First-principles data

OH/H-terminated Si₀.₅Ge₀.₅(100) (OH on Si and H on Ge of each dimer, alternating sides along the row), reacted O2 (inserted into a surface Si-Si bond), adsorption density 0.82 nm⁻² | r2SCAN on r2SCAN+rVV10 geometries (remark: one random arrangement of the alloy; other products may be lower) | ΔE_vac (adsorbate-covered minus adsorbate-free surface): 0.09 eV
amorphous In-Ga-Zn-O (In:Ga:Zn = 4:2:3), In atom (bonded to 5 O; to 6 O without the defect; 2.90 Å from the defect) at an O vacancy holding two H (charge +2; as one H on metal and a hydroxyl; the missing O was bonded to 3 In and 1 Zn; nearest metals In at 2.0 Å, Zn at 2.1 Å, In at 2.3 Å, In at 2.7 Å and Ga at 3.1 Å) | r2SCAN (remark: not checked against measurements; a learned potential made the glass; without the cell's charged background, about 0.2 eV higher per unit of positive charge; with the core hole its sign may differ) | In 1s BE shift (initial state only) vs. mean In BE of the defect-free film: 0.59 eV | In 1s BE shift (initial state only, same atom, defective minus pristine): 0.22 eV
splitting of CCCC* into CCC* and C* on Al-terminated θ-CuAl₂(001) | rev-vdW-DF2 (remark: not checked against measurements; the surface itself rearranges) | ΔE_rxn (species adsorbed separately): 0.20 eV
wurtzite AlN (P63mc), interstitial C, net spin 2 μB at charge 0 and 1 μB at charge -1, in a metastable form at charge 0 | r2SCAN (remark: the spin is unsure; such values missed their lab check) | reorganization energy in charge state 0, from the optimized geometry of charge state -1: 1.02 eV | dimensionless Huang–Rhys coupling constant S for the defect relaxing in charge state 0 from its charge -1 geometry: 21 | 1D effective phonon energy ħΩ, charge 0, 0/-1 CCD: 43 meV | reorganization energy in charge state -1, from the optimized geometry of charge state 0: 1.15 eV | dimensionless Huang–Rhys coupling constant S for the defect relaxing in charge state -1 from its charge 0 geometry: 18 | 1D effective phonon energy ħΩ, charge -1, 0/-1 CCD: 58 meV
Cl-covered Si(001)-2×1 with rebonded SB steps, reaction H(g) + Cl* → HCl(g) (abstraction by a radical) at a surface Si atom that is rebonded to a step, 4.73 nm² cell | r2SCAN+rVV10 (remark: this method missed its lab check on barriers) | transition-state energy relative to the adsorbed state: 0.24 eV | saddle-point energy relative to the separated reactants: 0.18 eV | reverse activation energy from the adsorbed products: 0.69 eV | overall energy barrier including desorption (largest rise from any state to a later one): 0.24 eV
Sc₂O₃ glass, reaction Sc-O + H2O → Sc-OH + H-O of one molecule with one Sc-O bond, breaking one 2.02 Å bond, chosen for its low saddle-point energy, between an attacked Sc with 6 O ligands and a leaving O linking 3 Sc at 98° and 123° to the bond | r2SCAN on r2SCAN+rVV10 geometries (remark: the same calculation in r2SCAN+rVV10 missed its lab check on reaction energies; a learned potential made the glass; other bonds change too; the search is unsure in glasses with a metal; the attacked bond doesn't fully break) | reaction energy ΔE referenced to the isolated molecule and the bare glass, negative if favorable: -0.50 eV
SiO₂ (amorphous, 4.1 surface OH per nm²), O atom (in CO2; bonded to C, and to Si of the surface; accepting an H bond from O) of reacted CO2 (inserted into a surface Si-O bond), adsorption density 0.69 nm⁻² | PBEsol ΔSCF on r2SCAN+rVV10 geometries (remark: its lab check passed, but had no case like this; one small patch, and a learned potential made the glass; the surface is metastable, as it has a lower form; other products may be lower) | O 1s core-level binding energy (CLBE, from the surface's pre-adsorption vacuum level, aligned to one measured peak): 539.47 eV | O 1s CLS relative to the substrate component: 1.31 eV
bare W(110) substrate, ordered monolayer of the alkyne C12H5F17 (R-C≡CH → RCC* + ½ H2, R = 1H,1H,2H,2H-perfluorodecyl), 2.83 molecules/nm², 1 per cell | optB88-vdW on rev-vdW-DF2 geometries (remark: not checked against measurements; noisy by about 0.05 eV) | substrate workfunction (WF) before SAM deposition: 5.08 eV
amorphous In-Ga-Zn-O (In:Ga:Zn = 3:2:1), Ga atom (bonded to 4 O; to 5 O without the defect; 2.17 Å from the defect) at an O vacancy (charge 0; the missing O was bonded to 2 In and 2 Ga; nearest metals In at 1.9 Å, Ga at 2.2 Å, In at 2.3 Å, Ga at 2.4 Å and In at 2.9 Å) | LAK on r2SCAN geometries (remark: such values missed their lab check; a learned potential made the glass) | ⁷¹Ga quadrupolar coupling constant C_Q: -14.7 MHz
the gas-phase reaction MoOF4 → MoF4 + O | a collision-limit estimate on CCSD(T)//PBE0-D3(BJ) (remark: not checked against measurements) | maximum possible log10 k∞ at 200 °C, k∞ in s⁻¹: -44.7 | maximum possible log10 k∞ at 300 °C, k∞ in s⁻¹: -33.7 | maximum possible log10 k∞ at 400 °C, k∞ in s⁻¹: -26.0
gas-phase reaction Pt(CH3)2(CO)2 → Pt(CH3)(CO)2 + CH3 | a collision-limit estimate on ωB97M(2)//PBE0-D3(BJ) with Lindemann falloff (remark: not checked against measurements) | lg(k_upper / s⁻¹) at 300 °C, 100 Pa of N₂: -7.6
gaseous Al(tBu)2, name: bis(tert-butyl)aluminium | B2GP-PLYP-D3(BJ)//ωB97X-D3(BJ) (remark: not checked against measurements) | first vertical ionization energy: 6.45 eV | EA_v: 0.67 eV | adiabatic EA: 1.03 eV | anion vertical detachment energy: 1.27 eV
SH⁺ + WCl₅ + 2e⁻ fragmentation channel of gas-phase WCl₅(SH) under electron impact | ωB97M-V//ωB97X-D3(BJ) (remark: not checked against measurements) | thermochemical threshold Eth(0 K): 11.51 eV
clean (100) facet of the cubic polymorph of TaN (distorted structure), C atom (bonded to 3 H and N; one of 4 alike) of intact adsorbed SiMe2(NMe2)2, adsorption density 0.65 nm⁻² | r2SCAN+rVV10 (remark: the thin slab distorts; the surface is metastable, as it has a lower form; partly dissociated, with a bond stretched by over 18%) | min. C-H bond distance: 1.09 Å | maximum C–H bond length: 1.10 Å | bond length d(C-N): 1.47 Å | perpendicular height above the outermost heavy atom of the adsorbate-free substrate: 2.3 Å
InGaZnO₄ (amorphous, low density, 5.53 g/cm³), Zn atom (neighbours O at 1.92, 2.08, 2.11, 2.12 and 2.17 Å; nearest metal Ga at 2.90 Å; 2.27 Å from the defect) at interstitial H (charge +1; as a hydroxyl; nearest metals Zn at 2.3 Å, Zn at 2.4 Å, In at 2.5 Å, Ga at 2.7 Å and Ga at 3.4 Å) | HSE06 on r2SCAN geometries (remark: such values missed their lab check; a learned potential made the glass) | QCC C_Q for Zn-67: -14.8 MHz | electric field gradient asymmetry parameter: 0.79
initially bare TiN(100) in which 2.8 N per nm² have been substituted by O, removal of one surface atom as TiO2(g), surface unit cell of 0.71 nm² | RPBE//r2SCAN+rVV10 (remark: not checked against measurements; an upper bound) | minimum removal energy over the sites sampled, any ligands coming from the surface: 8.16 eV